| Crystal | Symmetry | System | Functional | Remark | Result |
|---|---|---|---|---|---|
| Al1 Be1 La3 S7 | P6$_{3}$ | germanium substitutional on aluminum, 1 of 4 replaced | HSE06 | - | lattice parameter along the a axis 10.16 Å; lattice constant c 6.030 Å; mean distance between the dopant and its 6 nearest neighbours 2.514 Å; relative variation of the volume per atom 0.579 % |
| Co1 In1 Ti2 | P-1 | - | HSE03 | - | theoretical E$_{g}$ 0.00 eV |
| Al1 Ga2 Te4 | I-42m | - | r2SCAN-L | doubtful: it relaxed to a cell whose proportions differ from the given one's by over 8% | mean atomic volume 32.5 Å³ per atom |
| Al1 Mo4 Ti1 W2 | R-3m | neutral aluminum-on-titanium antisite, cell size N$_{atoms}$ = 32 | r2SCAN+rVV10+SOC | - | density of electronic states g(E) within roughly 0.4 eV on either side of the Fermi level 0.782 states/eV per atom |
| Al3 Nb2 Rh1 | P6$_{3}$/mmc | - | PET-OMat-S (machine-learned potential) | - | enthalpy of formation -0.60 eV/atom |
| Cd1 Mg1 O3 Zn1 | P2/m | neutral magnesium-on-zinc antisite (site 1 of 2), 24-atom cell, chemical potentials of the pure elements | r2SCAN+D3(BJ) | - | formation energy -2.86 eV |
| BaNiRuGe2 | I-4m2 | (100) surface, 4.0 Å film | HSE06 | doubtful: it includes the strain energy of another functional's geometry | surface formation energy 1.18 J m⁻² |
| Be1 Mg1 Te3 Zn1 | P3m1 | neutral tellurium vacancy (next to 3 Be and 1 Zn), 24-atom cell, chemical potentials of the pure elements | r2SCAN | - | formation energy 3.56 eV |